Calculated properties

ZrRuAuZn in Pmmm, No. 47 | HISS | near-Fermi-level density of states (DOS, window half-width ≈ 0.2 eV): 0.321 states/eV per atom | avg. Fermi velocity v_F: 5.990 10⁵ m/s